DFT results

According to GGA-PBEsol, Mg4SiGe (space group P4/mmm) has a mixing energy relative to Mg<sub>2</sub>Si and Mg<sub>2</sub>Ge in the Fm-3m structure of 0.089 meV per atom.